First-principles data

Compound, Space group, System, Method, Remark, VBM depth below vacuum [eV], measured
scheelite-type ScVO4, I41/a, "(001) surface, 10.5 Å film", HISS, -, 9.6, -
BaTeO4, P21/c, "(0 0 1) face, 6.8 Å thick film", r2SCAN meta-GGA, -, 5.6, -
ZrTi2SnSe8, -, sheet, mTASK, -, 5.9, -
SrYAuSe3, P21/m, "(0 1 0) face, 10.2 Å thick film", DFT-LDA, -, 5.5, -
wurtsalt ZnZrN2, P3m1, "(11-20) surface, 9.8 Å film", DFT (PBEsol), -, 4.4, -
BaO, -, "thin film exposing the (10-10) face, t ≈ 8 Å, outermost Ba atoms replaced with Ca", r2SCAN meta-GGA, -, 3.8, -
SrPS4, P-1, "(1 1 0) face, 10.8 Å thick film", TASK, -, 6.3, -
SrH4N2, I41/amd, "(1 1 0) face, 7.7 Å thick film", DFT-LDA, -, 4.4, -
MgS2C2O6F6, R-3, "sheet, 1 layer", HSE06+D3, -, 9.4, -
BaS3, Aea2, "(1 0 0) face, 10.3 Å thick film", HISS, -, 5.2, -
VNbO4, I41/a, "(0 0 1) face, 7.6 Å thick film", HISS, -, 7.2, -
Hg2ZnSeTe2, Cm, "(0 1 0) face, 8.8 Å thick film", DFT (PBEsol), -, 5.2, -
Hg2InSe, C2/m, "(1 1 0) face, 7.8 Å thick film", HSE06 hybrid DFT, -, 4.9, -
CsAcTe2, R-3m, "(11-20) face, 4.8 Å thick film", HSE06 hybrid DFT, -, 5.2, -
2H-SnS2, P-3m1, "2D form, number of layers: 2", r2SCAN+rVV10, -, 7.1, "SnS2 (P-3m1): ionisation energy = 6.44 eV (single crystal, 300 K, slight surface contamination, possible band bending, XPS)"
Rb2MgHF3, Immm, "(1 0 0) face, 10.1 Å thick film", r2SCAN+rVV10, -, 4.8, -
GaAlAsSb, Pmm2, "(100) surface, 18.8 Å film", HSE06 hybrid DFT, -, 5.1, -
K2TlVSe4, I-42m, "(0 0 1) face, 15.3 Å thick film", BEEF-vdW, -, 5.6, -
NiS2, -, "Pt substituting for Ni in a sheet, 1 in 8", HISS+SOC, -, 6.8, -
SrCuInS3, P21/m, "(010) surface, 7.8 Å film", PBEsol+U, -, 5.1, -
Cd2In2O5, R3m, "(11-20) face, 7.1 Å thick film", vdW-DF2, -, 6.2, -
Na5Cl4Br, C2/m, "(1 1 0) face, 3.8 Å thick film", DFT-LDA, -, 6.7, -
MnPdTe4, C2/m, "(0 1 0) face, 4.0 Å thick film", r2SCAN meta-GGA, doubtful, 4.5, -
Sr2SbSnP, P21/m, "(0 1 0) face, 4.4 Å thick film", r2SCAN+SOC, -, 4.0, -